According to r²SCAN, a-Co₀.₇₇Fe₀.₁₁B₀.₁₂ (remark: a learned potential made the glass) has a specific heat capacity in the harmonic approximation at 500 K of 0.451 J/g·K and a specific heat capacity in the harmonic approximation at 600 K of 0.458 J/g·K.

At the r2SCAN+rVV10 level, glassy B₀.₅₉Si₀.₄₁O₁.₇₀₅ (remark: a learned potential made the glass) shows a specific heat capacity in the harmonic approximation at 500 K of 1.10 J/g·K and a specific heat capacity in the harmonic approximation at 600 K of 1.18 J/g·K.

At the r²SCAN level, a-Fe₀.₆₈Ta₀.₀₆B₀.₂₆ (remark: a learned potential made the glass) shows a specific heat capacity in the harmonic approximation at 500 K of 0.451 J/g·K and a specific heat capacity in the harmonic approximation at 600 K of 0.460 J/g·K.

At the r2SCAN+rVV10 level, glassy Hf₀.₆₃La₀.₃₇O₁.₈₁₅ (remark: a learned potential made the glass) shows a specific heat capacity in the harmonic approximation at 100 K of 0.133 J/g·K, a specific heat capacity in the harmonic approximation at 150 K of 0.191 J/g·K, a specific heat capacity in the harmonic approximation at 200 K of 0.235 J/g·K, a specific heat capacity in the harmonic approximation at 250 K of 0.266 J/g·K, a specific heat capacity in the harmonic approximation at room temperature of 0.288 J/g·K and a specific heat capacity in the harmonic approximation at 400 K of 0.316 J/g·K.

According to r2SCAN+rVV10, glassy Al₀.₇₃Ge₀.₂₇O₁.₆₃₅ (remark: a learned potential made the glass) has a specific heat capacity in the harmonic approximation at 500 K of 0.842 J/g·K and a specific heat capacity in the harmonic approximation at 600 K of 0.885 J/g·K.

According to r2SCAN+rVV10, amorphous Hf60Si21Al19 oxide (remark: a learned potential made the glass) has a specific heat capacity in the harmonic approximation at 500 K of 0.417 J/g·K and a specific heat capacity in the harmonic approximation at 600 K of 0.436 J/g·K.

At the r2SCAN+rVV10 level, glassy Al₀.₅₈Zr₀.₃₅Hf₀.₀₇O₁.₇₁ (remark: a learned potential made the glass) shows a specific heat capacity in the harmonic approximation at 500 K of 0.665 J/g·K and a specific heat capacity in the harmonic approximation at 600 K of 0.694 J/g·K.

According to r2SCAN+rVV10, glassy Ta₀.₃₁Ge₀.₃Si₀.₂₄Nb₀.₁₅O₂.₂₃ (remark: a learned potential made the glass; the cells have voids) has a specific heat capacity in the harmonic approximation at 500 K of 0.508 J/g·K and a specific heat capacity in the harmonic approximation at 600 K of 0.532 J/g·K.

At the r2SCAN+rVV10 level, amorphous Hf31Ti27Zr27Y15 oxide (remark: a learned potential made the glass) shows a specific heat capacity in the harmonic approximation at 500 K of 0.474 J/g·K and a specific heat capacity in the harmonic approximation at 600 K of 0.490 J/g·K.

At the r2SCAN+rVV10 level, glassy Zr₀.₆₇Si₀.₃₃O₂ (remark: a learned potential made the glass) shows a specific heat capacity in the harmonic approximation at 500 K of 0.626 J/g·K and a specific heat capacity in the harmonic approximation at 600 K of 0.654 J/g·K.

At the r2SCAN+rVV10 level, glassy Ge₀.₂₉As₀.₂₂Te₀.₄₉ (remark: a learned potential made the glass) shows a specific heat capacity in the harmonic approximation at 500 K of 0.246 J/g·K and a specific heat capacity in the harmonic approximation at 600 K of 0.247 J/g·K.

According to r²SCAN, a-Co₀.₅Fe₀.₂₅Si₀.₂₅ (remark: a learned potential made the glass; some cells are partly ordered) has a specific heat capacity in the harmonic approximation at 500 K of 0.474 J/g·K and a specific heat capacity in the harmonic approximation at 600 K of 0.480 J/g·K.